Simulation summary

## trigonal CaLaPd2As2 (space group P-3m1, no. 164)
r²SCAN results
lowest zone-centre optic mode frequency (negative when imaginary): 70.07 cm^-1